Simulation summary

γ-WO3, +1.2% [010]/[100] shear strain by PBEsol (remark: doubtful: the cells may differ in a second way, such as a distortion that only some of them made, so their differences needn't come from the stated change) -> electron effective mass 0.40 mₑ; vs experimental value: unstrained WO3 (P21/c): electron mass 0.9 m_e (298 K, approximate value)
tetragonal WSnO5 [#107], constrained to the TiWO5 lattice by SCAN (remark: doubtful) -> electron effective mass 1.07 mₑ
W3MoO12 [P4/mmm] by r²SCAN (remark: doubtful) -> electron effective mass 0.25 mₑ
orthorhombic TiSnPb2O6 [#44] by LAK -> electron effective mass 1.44 mₑ